Formula; Space group; Method; Result
BaIrAuGa2; P4/mmm; r2SCAN meta-GGA; "Vzz at the Ir nucleus -2.17 ×10²¹ V/m²; η of the EFG at Ir 0.00"
La6RhZn; I4/mmm; r2SCAN meta-GGA; "Vzz at the Rh nucleus -0.70 ×10²¹ V/m²; η of the EFG at Rh 0.00; Vzz at the Zn nucleus -3.45 ×10²¹ V/m²; η of the EFG at Zn 0.00; magnitude of the Zn quadrupole coupling constant 10.2 MHz; highest Zn NQR frequency 3.05 MHz"
YZrIr; Pnma; r2SCAN meta-GGA; "Vzz at the Ir nucleus 26.7 ×10²¹ V/m²; η of the EFG at Ir 0.45; magnitude of the Ir quadrupole coupling constant 526 MHz; highest Ir NQR frequency 272 MHz"
Ca3Au2Bi2; Cmmm; r²SCAN+rVV10; "Vzz at the Au nucleus 35.2 ×10²¹ V/m²; η of the EFG at Au 0.27; magnitude of the Au quadrupole coupling constant 465 MHz; highest Au NQR frequency 235 MHz"
Na2Bi5AuO11; P4/mbm; r2SCAN meta-GGA; "Vzz at the Au nucleus 31.1 ×10²¹ V/m²; η of the EFG at Au 0.00"
BaIrIn; C2/m; r2SCAN meta-GGA; "Vzz at the Ir nucleus 16.6 ×10²¹ V/m²; η of the EFG at Ir 0.35"
KPtGe2; Cmcm; r2SCAN meta-GGA; "Vzz at the Pt nucleus 20.4 ×10²¹ V/m²; η of the EFG at Pt 0.09"
Sr2RhPt3Sb4; P-4m2; r2SCAN meta-GGA; Vzz at the Rh nucleus 1.03 ×10²¹ V/m²
MoIrGa; I4mm; r2SCAN meta-GGA; "Vzz at the Ir nucleus 5.25 ×10²¹ V/m²; η of the EFG at Ir 0.00"
HgGeSe; Pmn2_1; r²SCAN+rVV10; "Vzz at the Hg nucleus 3.60 ×10²¹ V/m²; η of the EFG at Hg 0.69; magnitude of the Hg quadrupole coupling constant 33.7 MHz; highest Hg NQR frequency 18.2 MHz"
La5Ir2O12; C2/m; r2SCAN meta-GGA; "Vzz at the Ir nucleus -13.2 ×10²¹ V/m²; η of the EFG at Ir 0.24; magnitude of the Ir quadrupole coupling constant 261 MHz; highest Ir NQR frequency 132 MHz"
Ag2AuAl; C2/m; r2SCAN meta-GGA; "Vzz at the Au nucleus -8.46 ×10²¹ V/m²; η of the EFG at Au 0.06; magnitude of the Au quadrupole coupling constant 112 MHz; highest Au NQR frequency 56.0 MHz"
TaIr4Al3; P4/mmm; r2SCAN meta-GGA; "Vzz at the Ta nucleus 1.37 ×10²¹ V/m²; magnitude of the Ta quadrupole coupling constant 105 MHz; highest Ta NQR frequency 22.4 MHz"
Sr2Au2Sn3; Cmcm; r2SCAN meta-GGA; "Vzz at the Au nucleus -11.2 ×10²¹ V/m²; η of the EFG at Au 0.65; magnitude of the Au quadrupole coupling constant 148 MHz; highest Au NQR frequency 78.9 MHz"
IrPdSi; Pnma; r2SCAN meta-GGA; "Vzz at the Ir nucleus 2.71 ×10²¹ V/m²; η of the EFG at Ir 0.30; magnitude of the Ir quadrupole coupling constant 53.4 MHz; highest Ir NQR frequency 27.1 MHz"
Zr3RhAu2Zn3; P-62m; r2SCAN meta-GGA; "Vzz at the Au nucleus 31.2 ×10²¹ V/m²; η of the EFG at Au 0.00; magnitude of the Au quadrupole coupling constant 413 MHz; highest Au NQR frequency 206 MHz"
Zr4Pt; I4/mmm; r2SCAN meta-GGA; "Vzz at the Pt nucleus -22.7 ×10²¹ V/m²; η of the EFG at Pt 0.00"
Y3Mg3Au2Ga; P-62m; r2SCAN meta-GGA; "Vzz at the Au nucleus 18.5 ×10²¹ V/m²; η of the EFG at Au 0.00; magnitude of the Au quadrupole coupling constant 245 MHz; highest Au NQR frequency 122 MHz"
Mg8AuAl2; Immm; r2SCAN meta-GGA; "Vzz at the Au nucleus -6.77 ×10²¹ V/m²; η of the EFG at Au 0.51; magnitude of the Au quadrupole coupling constant 89.6 MHz; highest Au NQR frequency 46.7 MHz"
FeNi2Ir; P4/mmm; r2SCAN meta-GGA; "Vzz at the Ir nucleus -2.79 ×10²¹ V/m²; η of the EFG at Ir 0.00; magnitude of the Ir quadrupole coupling constant 55.1 MHz; highest Ir NQR frequency 27.6 MHz"
mercury(I) monofluorophosphate; Ibam; r2SCAN meta-GGA; "Vzz at the Hg nucleus -36.6 ×10²¹ V/m²; η of the EFG at Hg 0.04; magnitude of the Hg quadrupole coupling constant 342 MHz; highest Hg NQR frequency 171 MHz"
La4RhGa; C2/c; r2SCAN meta-GGA; "Vzz at the Rh nucleus 16.5 ×10²¹ V/m²; η of the EFG at Rh 0.10; Vzz at the Ga nucleus 4.85 ×10²¹ V/m²; η of the EFG at Ga 0.43; magnitude of the Ga quadrupole coupling constant 20.1 MHz; highest Ga NQR frequency 10.3 MHz"
CsRb2OsO4; I-4m2; r2SCAN meta-GGA; "Vzz at the Os nucleus 64.5 ×10²¹ V/m²; η of the EFG at Os 0.40"
TiIrP; Pnma; r2SCAN meta-GGA; "Vzz at the Ir nucleus 3.98 ×10²¹ V/m²; η of the EFG at Ir 0.92"
V3RuIr2; P4/mmm; r2SCAN meta-GGA; "Vzz at the Ir nucleus 9.79 ×10²¹ V/m²; η of the EFG at Ir 0.00"
Ag5AuIn2; Pbam; r2SCAN meta-GGA; "Vzz at the Au nucleus -6.97 ×10²¹ V/m²; η of the EFG at Au 0.72; magnitude of the Au quadrupole coupling constant 92.1 MHz; highest Au NQR frequency 49.9 MHz"
Tl2AuF8; C2/m; r2SCAN meta-GGA; "Vzz at the Au nucleus -4.38 ×10²¹ V/m²; η of the EFG at Au 0.93; magnitude of the Au quadrupole coupling constant 57.9 MHz; highest Au NQR frequency 32.9 MHz"
BaEuHgTe3; Cmcm; r²SCAN+rVV10; "Vzz at the Hg nucleus -10.9 ×10²¹ V/m²; η of the EFG at Hg 0.84; magnitude of the Hg quadrupole coupling constant 102 MHz; highest Hg NQR frequency 56.4 MHz"
Sc8O2N; P-3m1; r2SCAN meta-GGA; "Vzz at the O nucleus 0.52 ×10²¹ V/m²; η of the EFG at O 0.00; magnitude of the O quadrupole coupling constant 0.321 MHz; highest O NQR frequency 0.096 MHz"
ScPtSi3; P2/m; r2SCAN meta-GGA; "Vzz at the Pt nucleus -14.2 ×10²¹ V/m²; η of the EFG at Pt 0.22"
TaFePt2; P4/mmm; r2SCAN meta-GGA; "Vzz at the Ta nucleus 0.63 ×10²¹ V/m²; magnitude of the Ta quadrupole coupling constant 48.4 MHz; highest Ta NQR frequency 10.4 MHz"
BaYAuSeS2; Cmcm; r²SCAN+rVV10; "Vzz at the Au nucleus -14.1 ×10²¹ V/m²; η of the EFG at Au 0.95; magnitude of the Au quadrupole coupling constant 187 MHz; highest Au NQR frequency 107 MHz"